Calculations on Rh3Zn2Si2 (space group R-3m) with DFT (r2SCAN) yield a resistivity times mean free path along worst axis of 20.2 ×10⁻¹⁶ Ω m². With r²SCAN+U, we obtain for FeCr2IrO8 (space group Cmmm) a resistivity times mean free path along worst axis of 29.5 ×10⁻¹⁶ Ω m² and a spin polarisation of current of -56 %. Calculations on the titanium chromium gallium carbide TiCr3Ga2C2 (space group P3m1) with DFT (r2SCAN) yield a resistivity times mean free path along worst axis of 884 ×10⁻¹⁶ Ω m². Calculations on La3SbAsO (space group P21/m) with r²SCAN+rVV10 yield a resistivity times mean free path along worst axis of 69.4 ×10⁻¹⁶ Ω m² and a spin polarisation of current of -2 %. With DFT (r2SCAN), we obtain for Mn3Ni12Cu (space group P4/mmm) a resistivity times mean free path along worst axis of 13.4 ×10⁻¹⁶ Ω m² and a spin polarisation of current of 50 %. Calculations on Zr5Ag (space group P4/mmm) with DFT (r2SCAN) yield a resistivity times mean free path along worst axis of 26.8 ×10⁻¹⁶ Ω m². With DFT (r2SCAN), we obtain for CaCuSn2 (space group Cmcm) a resistivity times mean free path along worst axis of 64.3 ×10⁻¹⁶ Ω m². With DFT (r2SCAN), we obtain for Mg4Cu3Ag intermetallic (space group P4/mmm) a resistivity times mean free path along worst axis of 9.72 ×10⁻¹⁶ Ω m². With DFT (r2SCAN), we obtain for BaRhZn2Ga intermetallic (space group P4/mmm) a resistivity times mean free path along worst axis of 28.8 ×10⁻¹⁶ Ω m². With DFT (r2SCAN), we obtain for La2ScCu2 (space group P4/mbm) a resistivity times mean free path along worst axis of 19.0 ×10⁻¹⁶ Ω m². With DFT (r2SCAN), we obtain for BaIn2Sn2 (space group I4/mmm) a resistivity times mean free path along worst axis of 55.6 ×10⁻¹⁶ Ω m². Calculations on YPdCu intermetallic (space group Cmcm) with DFT (r2SCAN) yield a resistivity times mean free path along worst axis of 22.8 ×10⁻¹⁶ Ω m².